First-principles data

According to RPBE ΔSCF on r²SCAN+rVV10 geometries, a surface Ru atom (bonded to 9 Ru, and to S of the adsorbate; 0.1 Å above the adsorbate-free surface's top heavy atom; one of 2 alike) beside intact adsorbed H2S on bare (0001)-oriented ruthenium surface (coverage 0.99 per nm²) (remark: at best metastable, as a reacted form is lower) has a core-level Ru 3d5/2 binding energy (from the Fermi level, calibrated to one measured line) of 279.75 eV and a core-level Ru 3d5/2 binding-energy shift (relative to the substrate's own line) of -0.25 eV.